Calculations on triclinic ordered Mg₀.₂Zn₀.₄Hg₀.₄Se₀.₄Te₀.₆ (P1) with PBEsol+D3 (remark: doubtful: it includes the strain energy of another functional's geometry) yield a formation enthalpy of -0.4 eV atom⁻¹. Calculations on tetragonal Zr₄CoPd (P4/mcc) with DFT-HSE06 (remark: doubtful: it includes the strain energy of another functional's geometry) yield a formation enthalpy of -0.3 eV atom⁻¹. Calculations on an Al-for-Fe substitution (Al_Fe) in cubic Nb₆FeSn (Pm-3) (1/4 substitution) with DFT-r2SCAN (remark: doubtful) yield a total spin moment m_s of the cell of 3.528 Bohr magnetons. Calculations on tetragonal Hf₂ZrCo₃ (P4/mmm) with DFT-r2SCAN (remark: doubtful) yield a formation enthalpy of -0.4 eV atom⁻¹.